Computed values

Calculations on Zn4SiGeSe8 [I-4] with GGA-PBEsol yield an average electron effective mass of 0.43 m₀.
With r2SCAN meta-GGA, we obtain for neutral antisite Ir on the Co sublattice (Ir_Co) in W2Ir3Co3 [P-6m2] (calculated in a cell of 24 atoms) a density of electronic states g(E) within roughly 0.4 eV on either side of the Fermi level of 0.508 states/eV per atom, a spin polarization ratio near the Fermi energy of -0.54 % and a maximum atom-resolved spin moment of 1.448 μB.
Calculations on a neutral Sn interstitial in Y4InSnC2 [P-6m2] (32-atom cell, from the pure elements) with GGA-PBEsol (remark: doubtful: a reported test of magnetic order or of stability may not show what is said of it) yield an E_f of -1.08 eV.
Calculations on Ag4Pd2InSb [Immm] with optB88-vdW (remark: doubtful: it includes the strain energy of another functional's geometry) yield a ΔE_f of -0.09 eV per atom.
Calculations on a neutral vacant Ga site (Va_Ga) in Rh6PtGa [C2/m] (calculated in a cell of 32 atoms) with r2SCAN meta-GGA yield an average nearest-neighbor outward relaxation at the defect site of -0.038 Å and a maximum atomic displacement in the host lattice of 0.052 Å.
Calculations on Rb2PdPtO4(010) [Amm2] (film thickness 12.1 Å) with GGA-PBEsol yield an E_surf of 0.18 J/m2.
Calculations on MgLu2B6 [P6/mmm] with r2SCAN meta-GGA yield a density of electronic states g(E) within roughly 0.4 eV on either side of the Fermi level of 0.224 states/eV per atom, a G_Hill of 169.0 GPa, a Young's modulus (Voigt–Reuss–Hill average) of 382.1 GPa, an elastic stiffness constant C11 of 443.5 GPa, an elastic stiffness constant C12 of 52.71 GPa and an elastic stiffness constant C13 of 49.84 GPa.
With r2SCAN meta-GGA, we obtain for Cs2TiClBr5(100) [I4mm] (film thickness 3.7 Å) an electron affinity (EA) of 4.51 eV.